RuCr2 (space group Fd-3m, No. 227), neutral Cr vacancy, 24-atom simulation cell
functional: r²SCAN
average DOS within approximately ±0.4 eV of the Fermi level: 0.918 states/eV per atom

KCN6O2 (space group P-1, No. 2), substitutional B on the C site, on 1 of 4 sublattice sites
functional: GGA-PBEsol
net spin magnetization integrated over the cell: 1 Bohr magnetons
max. atomic spin moment m_s: 0.129 Bohr magnetons

AlAg2(010) slab (space group Cm, No. 8), 5.8 Å slab
functional: LDA
remark: doubtful
average DOS within approximately ±0.2 eV of the Fermi level: 0.255 states/eV per atom

Ag3LiCl4(100) slab (space group I-42m, No. 121), 5.8 Å slab
functional: r²SCAN
electron affinity (EA): 4.36 eV

AlTa2Zr2C3 (space group P3m1, No. 156), neutral Al vacancy (next to 6 Al and 6 Zr), 48-atom simulation cell
functional: HSE
average DOS within approximately ±0.4 eV of the Fermi level: 0.347 states/eV per atom

Au4Pd3Y (space group Immm, No. 71)
functional: GAM
average DOS within approximately ±0.2 eV of the Fermi level: 0.378 states/eV per atom

Pd2Ba3Ge4(110) slab (space group C2/m, No. 12), 11.9 Å slab
functional: GGA-PBEsol
vacuum work function: 3.17 eV

CuAuRb2Te2 (space group C2/m, No. 12)
functional: r²SCAN
orientationally averaged effective hole mass (harmonic average): 0.397 mₑ

Sr2Ni4SnSb3 (space group P-4m2), neutral Sb vacancy (4-fold site), 30-atom cell
functional: r²SCAN
average DOS within approximately ±0.4 eV of the Fermi level: 0.633 states/eV per atom

NiCo2Ti2Si4 (space group P-3m1, No. 164)
functional: r²SCAN
cell volume per atom: 13.7 Å³/atom

ZnIr4La2Ge3 (space group P-4m2, No. 115), neutral interstitial N atom, 30-atom cell, μ_i = μ_i(pure element)
functional: vdW-DF3-opt2
remark: doubtful: it includes the strain energy of another functional's geometry
E_form: 0.63 eV

ordered Ba0.75Sr0.25O (space group Amm2, No. 38)
functional: HSE
heat of formation: -2.57 eV per atom

Rh6BaGe4 (space group P-6m2, No. 187), neutral Rh vacancy (12-fold site), 33-atom cell, μ_i = μ_i(pure element)
functional: r²SCAN
E_form: 0.92 eV

Mg3BN3(110) slab (space group P4/mmm, No. 123), 4.4 Å slab
functional: PET-MAD-S 1.6 (machine-learned potential)
specific surface energy: 0.86 J/m2

BeCu2GeTe4 (space group I-4), neutral F interstitial, 40-atom cell, from the pure elements
functional: optPBE-vdW
remark: doubtful: it includes the strain energy of another functional's geometry
E_form: -2.74 eV

Zn2RuSi, (10-10) film, thickness: approx. 10 Å, indexing: ordered cell, substitution: Fe for outermost Ru
functional: LDA
average DOS within approximately ±0.2 eV of the Fermi level: 0.512 states/eV per atom
near-E_F spin polarization: -29.35 %
max. atomic spin moment m_s: 1.549 Bohr magnetons

Ga2MgSiN4(100) slab (space group I-42m, No. 121), 9.1 Å slab
functional: GGA-PBEsol
remark: doubtful: the gap is so narrow that the bands may be crossed or inverted
calculated minimum direct band gap: 0.113 eV

ZnYCsTe3 (space group Cmcm, No. 63), substitutional Bi on the Y site, on 1 of 6 sublattice sites
functional: MACE-MPA-0+D3(BJ) (machine-learned potential)
substitution energy: 3.33 eV

Ni2Zr2P3 (space group P-1, No. 2), substitutional Au on the Ni site (site 1 of 2), on 1 of 8 sublattice sites
functional: WC
average DOS within approximately ±0.4 eV of the Fermi level: 0.439 states/eV per atom

Cu4BaSe3 (space group Cmcm, No. 63), neutral Ba vacancy, 32-atom cell, μ_i = μ_i(pure element)
functional: TM
remark: doubtful: it includes the strain energy of another functional's geometry
E_form: 4.75 eV

AlGa5N5As (space group P3, No. 143), substitutional In on the Ga site (site 3 of 3), In doping level: 6.67%
functional: GGA-PBEsol
median optical transition energy: 5.826 eV

Ge3SeTe2(11-20) slab (space group P3m1, No. 156), 4.1 Å slab
functional: LAK
remark: doubtful: it includes the strain energy of another functional's geometry
specific surface energy: 0.15 J/m2

FeLaSi3(100) slab (space group I4mm, No. 107), 4.1 Å slab
functional: HISS
vacuum work function: 3.71 eV

MoV(110) slab (space group Pm-3m, No. 221), 6.4 Å slab
functional: LDA
remark: doubtful: it includes the strain energy of another functional's geometry
specific surface energy: 3.36 J/m2

bixbyite In2O3 (space group Ia-3, No. 206), substitutional Rh on the In site (site 1 of 2), on 1 of 16 sublattice sites
functional: HSE
remark: doubtful
calculated largest gap near E_F: 1.840 eV
expt.: undoped In2O3 (Ia-3): band gap = 2.62 eV (single crystal, indirect forbidden, optical absorption)

BiRb3, (110) film, approximately 10 Å thick, with K on the outermost Rb sites
functional: LDA
average DOS within approximately ±0.2 eV of the Fermi level: 0.617 states/eV per atom

Au2ZnAt4 (space group I-42m), (101) surface, 17.1 Å film
functional: r²SCAN
ionization potential (IP): 5.18 eV

Zr2HfCa3N6(100) slab (space group C2/m, No. 12), 21.1 Å slab
functional: HSE
electron affinity (EA): 2.35 eV

CuBa2Si2O7 (space group P-42_1m, No. 113)
functional: r²SCAN
max. atomic spin moment m_s: 0.700 Bohr magnetons

Sn6SiO8 (space group I-4m2, No. 119), substitutional Se on the Sn site, on 1 of 12 sublattice sites
functional: r²SCAN
substitution energy: 2.61 eV

Co3NiAg2Al6 (space group I4mm)
functional: MACE-MPA-0 (machine-learned potential)
shear modulus (VRH average): 55.73 GPa
VRH Young's modulus: 147.9 GPa
max. Γ phonon freq. (computed cell): 350.6 cm⁻¹
enthalpy of mixing ΔH_mix from the P4/mmm end members Co2AgAl3 and Ni2AgAl3: 4.418 meV atom⁻¹
isotropic Poisson ratio (VRH): 0.327
isotropic aggregate V_P: 5.794 km/s

SrCaSn (space group F-43m)
functional: GGA-PBEsol
shear modulus (VRH average): 17.70 GPa
VRH Young's modulus: 44.26 GPa
single-crystal elastic constant C11: 60.14 GPa
single-crystal elastic constant C12: 14.23 GPa
single-crystal elastic constant C44: 14.86 GPa